Within r2SCAN meta-GGA, a neutral interstitial C atom in Ag5Al4 [I4/mmm] (supercell of 27 atoms) is found to have a largest shift of a host atom of 0.436 Å.
The (110) surface of Pd8Al2Sb [C2/m] (11.6 Å thick film) was studied in r2SCAN meta-GGA, where its work function equals 4.46 eV.
The (101) surface of Ta3NbMn2 [P4/mmm] (11.7 Å thick film) was studied in r2SCAN meta-GGA, where its mean distance to the nearest neighbour equals 2.596 Å, its distance between the film's outermost nuclei equals 10.39 Å and its shortest distance between two atoms equals 2.447 Å.
A neutral Ga vacancy in Mg2InGa [P4/mmm] (32-atom supercell, elemental reference states) was studied in DFT-LDA (remark: doubtful: it includes the strain energy of another functional's geometry), where its formation energy equals 0.62 eV.
The (11-20) surface of YPtP [P-6m2] (10.2 Å thick film) was studied in WC, where its density of states within about 0.2 eV of the Fermi level equals 0.348 states/eV per atom.
Within HSE06 hybrid DFT, PbSnSTe [P2_1/m] is found to have a lattice constant a of 7.560 Å, a lattice constant b of 4.364 Å, a lattice constant c of 7.659 Å, a density of 6.789 g/cm³, a mean distance to the nearest neighbour of 2.904 Å and a β of the conventional cell of 109.9 °.
Within DFT (PBEsol), TaPtSi [Pnma] is found to have a formation energy of -0.77 eV per atom.
Within r²SCAN+D4, the (11-20) surface of Ag3Cu2Al3 [P3m1] (7.1 Å thick film) is found to have a density of states within about 0.2 eV of the Fermi level of 0.296 states/eV per atom.
Mo-site Fe in Cr3Si-type Mo3Pt (substitution level 1/24) was studied in HSE06 hybrid DFT, where its substitution energy equals 0.16 eV.
Within r2SCAN meta-GGA, the (11-20) surface of VCo2NiSi5 [P3m1] (7.5 Å thick film) is found to have a density of states within about 0.2 eV of the Fermi level of 0.407 states/eV per atom.
A neutral Pb vacancy (site 4 of 4) in Pb4SnSe4Te [Cm] (30-atom supercell, elemental reference states) was studied in r2SCAN meta-GGA, where its formation energy equals 1.79 eV.
A neutral Al vacancy (site 3 of 4) in GaAl2As2Sb [P1] (48-atom supercell, elemental reference states) was studied in r2SCAN meta-GGA (remark: doubtful), where its formation energy equals 3.50 eV.
Within SevenNet-0 (machine-learned potential), Ni5Si [P-62m] is found to have a bulk modulus of 194 GPa.
ZrRuCo4 [F-43m] was studied in r2SCAN meta-GGA, where its density of states within about 0.4 eV of the Fermi level equals 0.992 states/eV per atom, its spin polarisation near the Fermi level equals -54.89 % and its largest spin moment on one atom equals 1.795 μB.
Within HSE06 hybrid DFT, the (100) surface of Ni7In3 [C2/m] (6.5 Å thick film) is found to have a density of states within about 0.2 eV of the Fermi level of 0.568 states/eV per atom.
Within r2SCAN meta-GGA, Sc2CoSi2 [C2/m] is found to have a density of states within about 0.4 eV of the Fermi level of 0.644 states/eV per atom.
A neutral Rh vacancy in Rh6SnSb [Fm-3m] (32-atom supercell, elemental reference states) was studied in r2SCAN meta-GGA, where its formation energy equals 1.45 eV.
Within HSE06 hybrid DFT, the (110) surface of Hf2FeCu [Fm-3m] (6.7 Å thick film) is found to have a net magnetic moment of 0.08 μB per atom.
TiSn3S2Se6 [Cm] was studied in DFT-LDA, where its density of states within about 0.4 eV of the Fermi level equals 0.290 states/eV per atom.
Mg-site Pd in magnesium oxide (MgO) (substitution level 1/27) was studied in PBEsol+SOC, where its calculated gap between filled and empty levels equals 0.858 eV.
B1 cobalt monocarbide was studied in r2SCAN meta-GGA, where its bulk modulus equals 327 GPa.
Within HISS, the (100) surface of PtNi2Ga [I-4m2] (7.5 Å thick film) is found to have a density of states within about 0.2 eV of the Fermi level of 0.504 states/eV per atom.
Within HISS, BaZnIn6 [P4/mmm] is found to have a density of states within about 0.4 eV of the Fermi level of 0.255 states/eV per atom.
The (010) surface of H2PbAlO2F3 [P-1] (11.6 Å thick film) was studied in BEEF-vdW, where its ionization potential equals 7.12 eV.